Calculated properties

| Crystal | Space group | Theory | Result |
|---|---|---|---|
| CrAl2Ga2 | Fmmm | r2SCAN meta-GGA | mean Al–neighbor distance (2 nearest neighbors) 2.446 angstrom |
| Al3GaP2Bi2 | C2 | HSE06 hybrid DFT | mean Al–neighbor distance (2 nearest neighbors) 2.395 angstrom; mean Ga–neighbor distance (2 nearest neighbors) 2.407 angstrom |